Within rev-vdW-DF2, the surface reaction IrH(PF3)4* → Ir(PF3)4* + H* on the Si-terminated IrSi(011) surface (axes b < a < c) (remark: this method missed its lab check; the barrier may be too low, as DFT didn't follow the whole path) is found to have a barrier height from the adsorbed reactant to the transition state of 0.25 eV and a transition-state energy referenced to the vapor-phase reactant of -0.69 eV. Within RPBE//rev-vdW-DF2, the reaction SiI3OC(CH3)(CHC(CH3)(O))* → acac* + SiI3* on Ru/Si-terminated CsCl-type RuSi(110) (acac: acetylacetonate) (remark: a lower, chelated state may have been missed; it probably has a faster way to split; only an estimate, as no saddle converged; the reactant is unbound in this method, so this means little) is found to have a barrier height from the adsorbed reactant to the transition state of 0.64 eV. Within optB88-vdW//rev-vdW-DF2, the reaction CH3C(CH)OH* → CH2C(CH)OH* + H* on Rh(111) (remark: the same calculation in rev-vdW-DF2 missed its lab check) is found to have a barrier height from the adsorbed reactant to the transition state of 0.64 eV. Within optB88-vdW//rev-vdW-DF2, the reaction Ti(N(CH3)2)2(NH2)Cl* → Ti(N(CH3)2)2(NH2)* + Cl* on N/Ti-terminated TiN(100) (remark: the same calculation in rev-vdW-DF2 missed its lab check; the top lies below the separated reactants or products) is found to have a barrier height from the adsorbed reactant to the transition state of 1.07 eV. the reaction SiBrCH3* → SiCH3* + Br* on Si-terminated tetragonal WSi2(112) was studied in optB88-vdW//rev-vdW-DF2 (remark: the same calculation in rev-vdW-DF2 missed its lab check), where its barrier height from the adsorbed reactant to the transition state equals 0.23 eV. the reaction Ir(MeCp)(cod)* → Ir(cod)* + (MeCp)* on Ir(111) precovered with 0.6 (MeCp) per nm² (1.61 nm² cell, cod: 1,5-cyclooctadiene) was studied in optB88-vdW//rev-vdW-DF2 (remark: the same calculation in rev-vdW-DF2 missed its lab check on clean surfaces' barriers; the saddle is mainly another motion than the bond's breaking), where its barrier height from the adsorbed reactant to the transition state equals 1.15 eV. Within optB88-vdW//rev-vdW-DF2, the reaction TaNCl3* → TaNCl2* + Cl* on N-terminated ε-TaN(10-11) (remark: the same calculation in rev-vdW-DF2 missed its lab check) is found to have a barrier height from the adsorbed reactant to the transition state of 0.02 eV. Within r2SCAN+rVV10//rev-vdW-DF2, cleavage of iodine from surface-bound SiF2I2, with SiF2I and I both staying adsorbed, on C54-TiSi2(111) terminated by silicon (remark: the same calculation in rev-vdW-DF2 missed its lab check) is found to have a barrier height from the adsorbed reactant to the transition state of 0.25 eV and a transition-state energy referenced to the vapor-phase reactant of -0.23 eV. Within optB88-vdW//rev-vdW-DF2, the reaction Mo(N(CH3)2)2(NH3)* → Mo(N(CH3)2)(NH3)* + N(CH3)2* on Mo/N-terminated β-Mo2N(001) (remark: the same calculation in rev-vdW-DF2 missed its lab check) is found to have a barrier height from the adsorbed reactant to the transition state of 1.13 eV. Within optB88-vdW//rev-vdW-DF2, the C2H5* fragmentation step giving CH3* + CH2* on an IrAl(110) slab with an Al/Ir mixed termination (remark: the same calculation in rev-vdW-DF2 missed its lab check) is found to have a barrier height from the adsorbed reactant to the transition state of 1.66 eV. Within r2SCAN+rVV10//rev-vdW-DF2, the ring-opening step cyclo[CCHCHCHCH]* -> CHCHCHCHC* on the Co(0001) surface (remark: the same calculation in rev-vdW-DF2 missed its lab check) is found to have a barrier height from the adsorbed reactant to the transition state of 0.42 eV. the elementary step *Al(N(CH3)2)2F → *Al(N(CH3)2)2 + *F over the Al-terminated Al3Ta (110) facet was studied in r2SCAN+rVV10//rev-vdW-DF2 (remark: the same calculation in rev-vdW-DF2 missed its lab check), where its barrier height from the adsorbed reactant to the transition state equals 0.92 eV and its transition-state energy referenced to the vapor-phase reactant equals -2.46 eV. the bond-breaking step that turns adsorbed CH3CH into adsorbed CH3C plus hydrogen adatom on Al/Sc-terminated Al3Sc(111) was studied in r2SCAN+rVV10//rev-vdW-DF2 (remark: the same calculation in rev-vdW-DF2 missed its lab check), where its barrier height from the adsorbed reactant to the transition state equals 1.41 eV. the reaction SiOC(CH3)(CHC(CH3)(O))* → acac* + Si* on Co/Si-terminated CoSi(100) (acac: acetylacetonate) was studied in optB88-vdW//rev-vdW-DF2 (remark: the same calculation in rev-vdW-DF2 missed its lab check), where its barrier height from the adsorbed reactant to the transition state equals 0.81 eV. Within optB88-vdW//rev-vdW-DF2, the reaction Co(tmeda)(C2H5)Cl* → Co(tmeda)(C2H4)Cl* + H* on Al/Co-terminated CoAl(110) (tmeda: tetramethylethylenediamine) (remark: the same calculation in rev-vdW-DF2 missed its lab check; the program warned about an electronic state) is found to have a barrier height from the adsorbed reactant to the transition state of 0.35 eV. Within RPBE//rev-vdW-DF2, MoO2F2* dissociation to MoOF2* + O* at the (111) surface of molybdenum is found to have a barrier height from the adsorbed reactant to the transition state of 0.61 eV and a transition-state energy referenced to the vapor-phase reactant of -3.24 eV.